Simulation summary

SrCa₂In₂As₄ [#12] | PET-OMat-S (machine-learned potential) | incompressibility 34 GPa
Mg2HgZn3S6 [P3m1] | SevenNet-l3i5 (machine-learned potential) | incompressibility 61 GPa
Lu₄N₂TeSSe [#8] | PET-MAD-S 1.6 (machine-learned potential) | incompressibility 69 GPa
V₂WB₆ [#166] | PBEsol | incompressibility 316 GPa
Pb4SSe2Te [P4/mmm] | LDA | incompressibility 57 GPa
Au₃NbSe₂Te₂ [#35] | PBEsol | incompressibility 35 GPa
Cd₅HgSe₃Te₃ [#156] | Stillinger-Weber (force field) | incompressibility 47 GPa
KRb₃I₄Br₂Cl₂ [#1] | PBEsol | incompressibility 10 GPa
ZnRuGa [#47] | SevenNet-l3i5 (machine-learned potential) | incompressibility 116 GPa
RuPt₄ [#87] | MACE-MPA-0 (machine-learned potential) | incompressibility 276 GPa
Te3SeO12 [P2] | MACE-MPA-0 (machine-learned potential) | incompressibility 74 GPa
Ta₃GeC [#63] | PBEsol | incompressibility 244 GPa